DFT results

Compound, Case, Theory, Remark, Si IAO charge (ground state) [e]
SiO2/Si(001) (model 4), Si atom (bonded to 1 F at 1.57 Å and 3 O at 1.61 to 1.62 Å; bonded to the added F; 3.4 Å into the amorphous SiO2 from the interface) at a Si dangling bond (backed by three O) with added F (charge 0; 2.6 Å into the amorphous SiO2 from the interface) in a stack, HSE06 hybrid DFT, one small model of the interface, 1.90
SiO2/GaN stack with interfaces on the polar GaN faces, Si atom (bonded to 3 O at 1.60 to 1.66 Å and 1 N at 1.78 Å; 2.4 Å from the defect's centre; 1.1 Å into the amorphous SiO2 from the interface at the N face (000-1) of GaN) at an O vacancy (charge +2; 1.3 Å into the amorphous SiO2 from the interface at the N face (000-1) of GaN) in a stack, HSE06 hybrid DFT, one small model of the interface; includes a wider rearrangement of the stack, 1.73
4H-SiC with a nitrided SiO2 dielectric on its polar faces, "Si atom (bonded to 1 H at 1.46 Å, 2 O at 1.62 to 1.65 Å and 1 N at 1.72 Å; bonded to the added H; 1.8 Å into the amorphous SiO2 from the interface at the Si face (0001) of 4H-SiC) at an O vacancy with added H (charge 0; spin moment 1 μB; 1.6 Å into the amorphous SiO2 from the interface at the Si face (0001) of 4H-SiC) in a stack", HSE06 hybrid DFT, one small model of the interface; a lower structure may be missing, 1.46
Si3N4 on Si(001), Si atom (bonded to 4 N at 1.68 to 1.79 Å; 2.3 Å from the defect's centre; 1.0 Å into the amorphous Si3N4 from the interface) at interstitial H (charge +1; 0.4 Å into the Si from the interface) in a stack, HSE06 hybrid DFT, one small model of the interface, 1.49
SiO2-covered Si3N4, Si atom (bonded to 3 N at 1.67 to 1.70 Å and 1 Se at 2.72 Å; bonded to the added Se; 5.8 Å into the amorphous Si3N4 from the other interface) at an N dangling bond (backed by two Si) with Se in place of the N (charge +2; 5.3 Å into the amorphous Si3N4 from the interface) in a stack, HSE06 hybrid DFT, one small model of the interface, 1.42
monoclinic HfO2(001) on amorphous SiO2, Si atom (bonded to 3 O at 1.56 Å; 2.5 Å from the defect's centre; 3.8 Å into the amorphous SiO2 from the interface) at an O vacancy (charge +2; 4.6 Å into the amorphous SiO2 from the interface) in a stack, HSE06 hybrid DFT, one small model of the interface, 1.89